DFT results

Mg2CrSeO8 in Amm2 by HSEsol → computed smallest direct gap 3.825 eV